First-principles data

| compound | space group | theory | largest spin moment on one atom [μB] |
|---|---|---|---|
| Na3Li3CoO4 | P63mc | r2SCAN meta-GGA | 2.510 |